optB88-vdW//r²SCAN+rVV10 run on a-HfO₂ with a surface OH coverage of 6.7 per nm², reaction O-H* + Ru(acac)3 → O-Ru(acac)2* + Hacac (Ru(acac)3 = tris(acetylacetonato)ruthenium), simulation cell cross-section 2.39 nm² (remark: r2SCAN+rVV10 missed its lab check on barriers; one patch of a glass that a learned potential made) finished: activation barrier relative to the adsorbed state = 1.31 eV, transition-state energy relative to the separated reactants = -0.37 eV